First-principles data

With r2SCAN+rVV10, we obtain for Ag$_2$BaGaSe$_4$ (#23) an EFG tensor eigenvalue V$_{zz}$ for Ga of 1.10 ×10²¹ V/m², a Ga quadrupolar asymmetry parameter η$_Q$ of 0.55, a Ga quadrupolar coupling magnitude of 4.56 MHz, a frequency of the uppermost Ga NQR line of 2.39 MHz, an EFG tensor eigenvalue V$_{zz}$ for Se of -25.5 ×10²¹ V/m² and a Se quadrupolar asymmetry parameter η$_Q$ of 0.21. Calculations on Sr2BiGaS5 (Cmc21) with r2SCAN+rVV10 yield an EFG tensor eigenvalue V$_{zz}$ for Bi of -19.6 ×10²¹ V/m², a Bi quadrupolar asymmetry parameter η$_Q$ of 0.19, a Bi quadrupolar coupling magnitude of 200 MHz, a frequency of the uppermost Bi NQR line of 33.2 MHz, an EFG tensor eigenvalue V$_{zz}$ for Ga of -4.27 ×10²¹ V/m² and a Ga quadrupolar asymmetry parameter η$_Q$ of 0.29. Calculations on As$_2$LuNaO$_7$ (#5) with r2SCAN yield an EFG tensor eigenvalue V$_{zz}$ for Na of 1.62 ×10²¹ V/m², a Na quadrupolar asymmetry parameter η$_Q$ of 0.44, a Na quadrupolar coupling magnitude of 4.07 MHz, a frequency of the uppermost Na NQR line of 2.10 MHz, an EFG tensor eigenvalue V$_{zz}$ for Lu of 5.07 ×10²¹ V/m² and a Lu quadrupolar asymmetry parameter η$_Q$ of 0.28. With r2SCAN+rVV10, we obtain for zinc hypophosphite (#51) an EFG tensor eigenvalue V$_{zz}$ for Zn of -5.46 ×10²¹ V/m², a Zn quadrupolar asymmetry parameter η$_Q$ of 0.18, a Zn quadrupolar coupling magnitude of 16.1 MHz and a frequency of the uppermost Zn NQR line of 4.80 MHz. With r2SCAN+rVV10, we obtain for K3La2ThS6 (C2/m) an EFG tensor eigenvalue V$_{zz}$ for La of 4.69 ×10²¹ V/m², a La quadrupolar asymmetry parameter η$_Q$ of 0.06, a La quadrupolar coupling magnitude of 23.4 MHz, a frequency of the uppermost La NQR line of 5.01 MHz, an EFG tensor eigenvalue V$_{zz}$ for Th of 11.9 ×10²¹ V/m² and a Th quadrupolar asymmetry parameter η$_Q$ of 0.38. With r2SCAN+U, we obtain for AtBiNiO$_6$ (#163) an EFG tensor eigenvalue V$_{zz}$ for Bi of -7.28 ×10²¹ V/m², a Bi quadrupolar asymmetry parameter η$_Q$ of 0.01, a Bi quadrupolar coupling magnitude of 74.3 MHz, a frequency of the uppermost Bi NQR line of 12.4 MHz, an EFG tensor eigenvalue V$_{zz}$ for Ni of 0.27 ×10²¹ V/m² and a Ni quadrupolar asymmetry parameter η$_Q$ of 0.11. With r2SCAN, we obtain for NaMg3Si4O11F (C2) an EFG tensor eigenvalue V$_{zz}$ for F of -2.04 ×10²¹ V/m² and a F quadrupolar asymmetry parameter η$_Q$ of 0.07. Calculations on AgCaLa (#107) with r2SCAN yield an EFG tensor eigenvalue V$_{zz}$ for Ca of -0.50 ×10²¹ V/m², a Ca quadrupolar asymmetry parameter η$_Q$ of 0.00, a Ca quadrupolar coupling magnitude of 0.495 MHz, a frequency of the uppermost Ca NQR line of 0.106 MHz, an EFG tensor eigenvalue V$_{zz}$ for La of -5.59 ×10²¹ V/m² and a La quadrupolar asymmetry parameter η$_Q$ of 0.00. With r2SCAN, we obtain for AsO$_8$RbV$_2$ (#147) an EFG tensor eigenvalue V$_{zz}$ for Rb of 1.56 ×10²¹ V/m², a Rb quadrupolar asymmetry parameter η$_Q$ of 0.00, a Rb quadrupolar coupling magnitude of 5.02 MHz, a frequency of the uppermost Rb NQR line of 2.51 MHz, an EFG tensor eigenvalue V$_{zz}$ for V of -1.74 ×10²¹ V/m² and a V quadrupolar asymmetry parameter η$_Q$ of 0.00. Calculations on AgAlZn$_5$ (#15) with r2SCAN yield an EFG tensor eigenvalue V$_{zz}$ for Ag of 6.42 ×10²¹ V/m², an Ag quadrupolar asymmetry parameter η$_Q$ of 0.37, an EFG tensor eigenvalue V$_{zz}$ for Al of 2.40 ×10²¹ V/m², an Al quadrupolar asymmetry parameter η$_Q$ of 0.60, an Al quadrupolar coupling magnitude of 8.52 MHz and a frequency of the uppermost Al NQR line of 2.41 MHz. Calculations on AsI$_6$MnTl (#149) with r2SCAN+U+rVV10 yield an EFG tensor eigenvalue V$_{zz}$ for As of 0.093 ×10²¹ V/m², an As quadrupolar asymmetry parameter η$_Q$ of 0.11, an As quadrupolar coupling magnitude of 0.703 MHz, a frequency of the uppermost As NQR line of 0.352 MHz, an EFG tensor eigenvalue V$_{zz}$ for I of 40.4 ×10²¹ V/m² and an I quadrupolar asymmetry parameter η$_Q$ of 0.85. With r2SCAN, we obtain for GeLaNRh$_2$ (#63) an EFG tensor eigenvalue V$_{zz}$ for La of 10.2 ×10²¹ V/m², a La quadrupolar asymmetry parameter η$_Q$ of 0.08, a La quadrupolar coupling magnitude of 50.9 MHz, a frequency of the uppermost La NQR line of 10.9 MHz, an EFG tensor eigenvalue V$_{zz}$ for Rh of -3.55 ×10²¹ V/m² and a Rh quadrupolar asymmetry parameter η$_Q$ of 0.61.